First-principles data

alpha-PbO2-type GeO₂ in Pbcn, orthorhombic, +1.5% isotropic strain within the (001) plane by DFT-PBEsol → static dielectric constant ε_0 15.3; vs experiment: unstrained GeO2 (phase not stated): static permittivity 7.44 (in the basal plane, 298 K, infrared)
Sr₄Sb₂O in I4mm, tetragonal, +2% axial strain along [001] at fixed cross-section by DFT-r2SCAN → static dielectric constant ε_0 18.9
barium strontium calcium telluride BaSr₂CaTe₄ in P2/m, monoclinic, +0.5% isotropic strain within the (100) plane by DFT-r2SCAN → static dielectric constant ε_0 12.0
RbKMgH4 in I4mm by DFT-r2SCAN → static dielectric constant ε_0 7.3
sodium indium oxide NaInO₂ in R3̄m, rhombohedral by DFT-PBEsol → static dielectric constant ε_0 10.7
BaSr3CaO5 in Cm by DFT-PBEsol → static dielectric constant ε_0 29.0
rubidium yttrium indium bromide RbYIn₂Br₆ in R3, rhombohedral by DFT-PBEsol → static dielectric constant ε_0 10.8
YInGe₂O₇ in C2, monoclinic by DFT-PBEsol → static dielectric constant ε_0 11.7
PbN₃Cl in P2₁/m, monoclinic by DFT-r2SCAN → static dielectric constant ε_0 42.5
CaF2 in Fm-3m, +2.25% shear strain between [110] and [001] by DFT-r2SCAN → static dielectric constant ε_0 7.2; vs experiment: unstrained CaF2 (fluorite, Fm-3m): static permittivity 6.8 (298 K, colourless)
ordered In₀.₂₅Ga₀.₇₅P in Pmm2, orthorhombic by DFT-PBEsol (remark: doubtful) → static dielectric constant ε_0 13.2
KRb3Pd2O4 in Cm by DFT-r2SCAN → static dielectric constant ε_0 9.3
Mg2C3 in Pnnm, -2.4% biaxial strain in the (001) plane by DFT-PBEsol → static dielectric constant ε_0 10.3
magnesium cadmium oxide Mg₂CdO₃ in Immm, orthorhombic by DFT-r2SCAN → static dielectric constant ε_0 18.3
Na2LaYSe4 in P2/m by DFT-r2SCAN → static dielectric constant ε_0 13.7
copper tin oxide Cu₂SnO₂ in C2/c, monoclinic by DFT-PBEsol (remark: doubtful) → static dielectric constant ε_0 19.3
strontium lanthanum tin oxide SrLa₂SnO₆ in R3̄, rhombohedral, -4.5% axial strain along [112̄0] at fixed cross-section by DFT-r2SCAN → static dielectric constant ε_0 24.1
SrPbAlTaO₆ in F4̄3m, cubic by DFT-PBEsol → static dielectric constant ε_0 68.9
NaCdPO₄ in I4̄, tetragonal, +1.5% isotropic strain within the (100) plane by DFT-r2SCAN → static dielectric constant ε_0 5.7
TiSiC₂ in R3m, rhombohedral, +1% isotropic strain within the (0001) plane by DFT-r2SCAN → static dielectric constant ε_0 18.4
BaB₂GeO₆ in R3̄, rhombohedral, uniaxial strain ε = +1.5% along [0001] by r2SCAN+D3(BJ) → static dielectric constant ε_0 9.6
CdMgS2 in Pmn21, +1.2% uniaxial strain along [001] by DFT-r2SCAN → static dielectric constant ε_0 7.5
SrCa₃Pb₂Sn₂O₁₂ in P1, triclinic by DFT-r2SCAN → static dielectric constant ε_0 20.5
potassium gold chloride KAuCl₂ in C2/m, monoclinic by DFT-PBEsol → static dielectric constant ε_0 3.8
SiC₂N₄ in Pn3̄m, cubic, under an applied pressure of 2 GPa by r2SCAN+D4 → static dielectric constant ε_0 4.5
TaRuAs in F-43m by DFT-PBEsol (remark: doubtful) → static dielectric constant ε_0 31.1
TlHSiF₆ in P1, triclinic by DFT-PBEsol → static dielectric constant ε_0 6.9
GaAl3P3As in Pmm2 by DFT-PBEsol → static dielectric constant ε_0 11.3
indium gallium aluminum phosphide In₂Ga₄AlP₇ in Imm2, orthorhombic, uniaxial strain ε = -2% along [100] by DFT-PBEsol (remark: doubtful) → static dielectric constant ε_0 12.8
silver copper aluminum sulfide AgCuAl₂S₄ in I4̄2m, tetragonal by DFT-PBEsol (remark: doubtful) → static dielectric constant ε_0 8.7
IrAlS in Pmn21 by SOGGA (remark: doubtful) → static dielectric constant ε_0 26.3
BeCN2 in I-4m2 by DFT (LDA) → static dielectric constant ε_0 6.4